DFT results

With DD-r2SCAN, we obtain for a vacancy on the C sublattice complexed with a Si-on-C antisite defect in 4H-silicon carbide (C(k) and C(k) sites, total magnetization 1 μ_B (q = -1) and 0 μ_B (q = -2)) (remark: the same atoms are lower as another defect; it has rearranged away from the named sites) a mass-weighted displacement ΔQ between the charge states (-1/-2) of 6.74 amu^½ Å and a largest displacement of an atom between the charge states (-1/-2) of 1.15 Å.